β-ZrF4(100) with one added ZrF4 unit, ligand transfer F* + AlCl(CH3)2 → CH3* + AlFCl(CH3), which hands CH3 to the added Zr atom (originally bonded to 6 F), 1.54 nm² cell | r2SCAN+rVV10 (remark: not checked against measurements) | adsorption energy before reaction (negative if bound) -1.65 eV | reaction energy (from the separated reactants to the separated products, in the surface's lowest form found) 0.40 eV
otherwise hydrogen-terminated Ge(110) surface, reaction F* + H* → HF(g) (recombinative desorption) at two top atoms that face each other across a trough (Ge-F and Sn-H), 1.36 nm² cell | transition-state theory on rev-vdW-DF2//r2SCAN+rVV10 (remark: r2SCAN+rVV10 missed its lab check on barriers; the products lie above the transition state) | log10 of the rate constant of crossing the barrier in s⁻¹ (300 °C) 5.0 | log10 of the rate constant of crossing the barrier in s⁻¹ (400 °C) 6.2 | log10 of the rate constant of crossing the barrier in s⁻¹ (500 °C) 7.0
a-InZnO (In:Zn = 1:2), Zn atom (bonded to 4 O at 1.96 to 2.05 Å), defect-free, quenched sample 3 | r2SCAN meta-GGA (remark: such values missed their lab check; a learned potential made the glass) | quadrupole coupling C_Q of ⁶⁷Zn 11.7 MHz | field-gradient asymmetry η 0.45
amorphous Ga-Zn oxide (Ga:Zn = 2:1), O atom (bonded to 1 Ga and 2 Zn; 3.23 Å from the defect) at interstitial H (charge -1; as a hydroxyl; nearest metals Ga at 2.4 Å, Ga at 2.5 Å, Ga at 2.6 Å, Ga at 2.8 Å and Zn at 3.0 Å) | r2SCAN meta-GGA (remark: such values missed their lab check; a learned potential made the glass; metals trap two of the electrons; includes a lasting rearrangement of the glass; the sign means little, as η is near 1) | quadrupole coupling C_Q of ¹⁷O -4.28 MHz | field-gradient asymmetry η 0.95
a-GaZnO (Ga:Zn = 1:2), Zn atom (bonded to 4 O at 1.90 to 2.02 Å), defect-free, quenched sample 5 | HSE06 on r2SCAN geometries (remark: such values missed their lab check; a learned potential made the glass) | quadrupole coupling C_Q of ⁶⁷Zn -18.1 MHz
a free-standing (001) film of 6 cation layers cut from monoclinic (P21/c) ZrO2, 2×1 cell, bare, doped with 1 Ba for Zr and 1 O vacancy per 54 Å² cell, dopants in the outermost cation layer | one-shot HSE06 on r2SCAN+rVV10 orbitals and geometries (remark: the same calculation in r2SCAN+rVV10 missed its lab check; the doped film is only metastable with the dopants in the middle) | segregation energy from the film's middle (negative if favorable) -2.901 eV per Ba
wurtzite GaN (P6_3mc), pair made of F in an interstitial position and Zn replacing Ga (F_i–Zn_Ga), charge -1, spin 1/2, about Cs symmetry, nucleus: Zn with 3 N at 1.95 to 2.02 Å and 1 F at 1.96 Å, part of the defect, 2.91 Å from the atom with the most spin | HSE06 hybrid DFT (remark: the isotropic part lacks core polarization) | isotropic ⁶⁷Zn hyperfine coupling a -3.05 MHz | axial ⁶⁷Zn hyperfine coupling b (A∥ = a + 2b) 0.30 MHz
(111) face of bare platinum, ordered monolayer of the phosphonic acid C12H27O3P (R-PO(OH)2 → RPO3H* + ½ H2, R = dodecyl), 5 molecules per nm², 1 per cell | BEEF-vdW on rev-vdW-DF2 geometries (remark: not checked against measurements) | work function of the uncoated surface 5.92 eV
Zn2SnO4 (P4122), with 12.5% of Zn replaced by Ti (3.1 × 10^21 cm^-3), periodic array of neutral dopants, site beside 6 O, at the undoped r2SCAN lattice, no spin-orbit coupling | r2SCAN meta-GGA (remark: not checked against measurements) | Fermi level above the conduction band edge (undoped host with as many electrons in rigid bands) 1.912 eV | density of states at the Fermi level (undoped host with as many electrons in rigid bands) 3.6e+21 per eV per cm³
single Rh atom inserted into an amorphous SiCN:H network with 21 at.% H, charge -1, Fermi level at mid-gap, mean over cells' lowest sites | r2SCAN+rVV10 on r2SCAN geometries (remark: not checked against measurements; the glass is a bond-switching model; the guest binds to a flaw of the glass in some cells) | solution energy (against bulk Rh) -1.01 eV | solution energy (against a free Rh atom) -6.79 eV
aqueous-phase reaction of HF2⁻ and NH4⁺ with the silicon cluster model SiH2F-SiH3 that breaks the Si–Si bond, 3 further explicit waters, etchant at 1 mol/L, its parts already together, associative path | PBE0-D3(BJ)/SMD//B3LYP-D4 (remark: this method missed its lab check; the change with temperature is unreliable) | log10 of the Eyring rate per bond in s⁻¹ (80 °C, 1 mol/L of preassociated etchant) 0.5
rutile SnO2 (P4_2/mnm), Au replacing Sn (Au_Sn), charge -1, spin 1, about D2h symmetry, nucleus: Sn with 6 O at 2.02 to 2.08 Å, 3.2 Å from the atom with the most spin, mean of 2 alike | PBEsol on HSE06 geometries (remark: the ground state is unsure; the isotropic part lacks core polarization) | isotropic ¹¹⁹Sn hyperfine coupling a 62.5 MHz | axial ¹¹⁹Sn hyperfine coupling b (A∥ = a + 2b) -5.32 MHz
InAl7N8 (Cm), Ca replacing Al (Ca_Al), an ordered alloy, on the 2a site with 4 N neighbours at a mean 1.91 Å, with the pure elements as reservoirs | HSE06 hybrid DFT (remark: not checked against measurements) | formation energy with Fermi level at valence band top (charge +1) 4.02 eV
(101) surface of α-cristobalite SiO2 with a single-silanol density of 4.9 nm⁻², W atom (in C10H24N3O3W; bonded to 3 N, and to O of the surface) of the adsorbed product of the step O-W(NtBu)2(NMe2)* + O3 → O-W(NtBu)2(NMeCH2-OOOH)* (earlier: W(NtBu)2(NMe2)2 binds at O-H and loses NMe2 as HNMe2), coverage 0.61 per nm² | r2SCAN+rVV10 (remark: the product may have lower forms) | shortest bond length W-N 1.74 Å | longest bond length W-N 1.96 Å | bond length W-O (to the surface) 1.90 Å | height above the adsorbate-free surface's top heavy atom 1.4 Å
a-GaZnO (Ga:Zn = 5:1), O atom (bonded to 3 Ga; 2.76 Å from the defect) at interstitial H (charge -1; as H on metal; nearest metals Zn at 1.6 Å, Ga at 1.8 Å, Ga at 2.7 Å, Ga at 2.8 Å and Ga at 2.8 Å) | LAK on r2SCAN geometries (remark: such values missed their lab check; a learned potential made the glass; usually not the lowest form at this charge) | quadrupole coupling C_Q of ¹⁷O 5.68 MHz
monoclinic ZrO2, pair made of Sr replacing Zr and C replacing O (Sr_Zr–C_O), charge +1, spin 1/2, on the O site with 3 Zr at a mean 2.09 Å, about C1 symmetry, nucleus: O with 1 C at 1.35 Å, 2 Zr at 2.12 to 2.66 Å and 1 Sr at 2.34 Å, 1.35 Å from the atom with the most spin | HSE06 hybrid DFT (remark: this charge is never the stable one) | principal ¹⁷O hyperfine value (smallest in size) 4.48 MHz | principal ¹⁷O hyperfine value (middle in size) 5.14 MHz | principal ¹⁷O hyperfine value (largest in size) -49.9 MHz | core-polarization part of the isotropic ¹⁷O hyperfine coupling 13.8 MHz
RuAl (Pm-3m), vacancy-mediated Ga diffusion, on Ru's site, paired with a vacancy of Ru, rich limits set by the pure elements or spontaneous vacancies, ignoring other compounds | RPBE on r2SCAN geometries (remark: the same calculation in r2SCAN missed its lab check; an upper bound; diffusion in real samples may be far faster) | activation energy of diffusion with equilibrium vacancies (Ru-rich) 3.63 eV | activation energy of diffusion with equilibrium vacancies (Al-rich) 2.36 eV
Ru(0001), with a full layer of H in fcc hollows, O atom (bonded to S, and to Ru of the surface) of intact adsorbed SO2, coverage 0.99 per nm² | r2SCAN ΔSCF on r2SCAN+rVV10 geometries (remark: not checked against measurements; a bond of the surface opens) | core-level O 1s binding-energy shift (relative to O bonded to S in gaseous SO2, after adding the adsorbate-free surface's work function) -4.65 eV | initial-state part of the O 1s shift (relative to O bonded to S in gaseous SO2, after adding the adsorbate-free surface's work function) -0.79 eV | final-state (screening) part of the O 1s shift (relative to O bonded to S in gaseous SO2, after adding the adsorbate-free surface's work function) -3.86 eV
amorphous hydrogenated silicon carbonitride (a-SiCN:H) containing 21 at.% hydrogen (Si46N32C26H28 model), reaction Si-C + HCl → Si-Cl + H-C of one molecule with one Si-C bond, at one 1.96 Å bond picked for a low transition state and as typical, with the attacked Si bonded to 2 N and 2 C, and the leaving C to 1 H and 3 Si at angles of 106°, 114° and 120° to the bond | rev-vdW-DF2 on r2SCAN+rVV10 geometries (remark: the same calculation in r2SCAN+rVV10 missed its lab check on reaction energies; the glass is a bond-switching model; this glass's gap and easiest reactions may be those of defects) | reaction energy (from the free gas and the empty glass, negative if favourable) -1.01 eV
pristine TiO2-terminated (001) facet of SrTiO3 in its tetragonal phase, etch step ClF3(g) → Cl (on 2 O) + 3 F (each on 1 Ti) (ClF3 breaking its Cl-F bond), 1.21 nm² cell | r2SCAN+rVV10 | zero-point correction to the activation barrier (from the adsorbed state) 0.00 eV | zero-point correction to the transition-state energy (relative to the separated reactants) 0.02 eV | zero-point correction to the adsorption energy before reaction 0.02 eV | zero-point correction to the reaction energy (from the separated reactants to the product) 0.06 eV
the reaction CH3CH2OH* → CH2CH2OH* + H* on Rh(111) precovered with 3.0 CH2CHCH2 per nm², 1.01 nm² cell | rev-vdW-DF2 | C-H distance in the transition state (breaking bond) 1.49 Å | magnitude of the transition state's imaginary frequency (rigid slab) 913 cm-1 | net Bader charge on the adsorbate in the transition state -0.08 e | zero-point correction to the forward barrier -0.14 eV
aqueous Si-Ge scission with HF as the etching species (Si(GeH3)(OH)2-GeH3 cluster for SiGe), 6 further explicit waters, etchant at 1 mol/L, associative path | ωB97M-V/SMD//B3LYP-D4 (remark: this method missed its lab check; ωB97M-V's barriers for Ge and SiGe are far above those from measured etch rates) | Gibbs energy barrier at 25 °C (largest rise from the reactants or any minimum reached first) 54.5 kJ/mol | log10 of the Eyring rate per bond in s⁻¹ (25 °C, 1 mol/L of etchant) 3.2 | log10 of the second-order Eyring rate constant per bond in L mol⁻¹ s⁻¹ (25 °C, dilute limit) 3.2
hexagonal La2O3 (P-3m1), pair made of Y replacing La and F replacing O (Y_La–F_O), in its lowest form at each charge | HSE06 hybrid DFT (remark: not checked against measurements) | change in formation energy at a hydrostatic volume change of -1.5% (charge +1, Fermi level at the valence band top) -40 meV | change in formation energy at a hydrostatic volume change of +1.5% (charge +1, Fermi level at the valence band top) 31 meV | change in formation energy at -2% biaxial strain in the (001) plane (charge +1, Fermi level at the valence band top) -31 meV | change in formation energy at +2% biaxial strain in the (001) plane (charge +1, Fermi level at the valence band top) 106 meV | change in formation energy at -1% strain under uniaxial stress along [100] in the most favourable orientation (charge +1, Fermi level at the valence band top) 19 meV | change in formation energy at +1% strain under uniaxial stress along [100] in the most favourable orientation (charge +1, Fermi level at the valence band top) 15 meV
HfZrO4 (Pc), Al on Hf's site next to Ti on Hf's site, polar orthorhombic phase, Hf and Zr in alternate (001) planes, charge -2, spin 1/2, about C1 symmetry, nucleus: Ti with 6 O at 1.98 to 2.19 Å, part of the defect and with the most spin | PBEsol on HSE06 geometries (remark: transition-metal guests' couplings missed their lab check; the orbital term is left out, and may be large) | axial ⁴⁷Ti hyperfine coupling b (A∥ = a + 2b) 13.4 MHz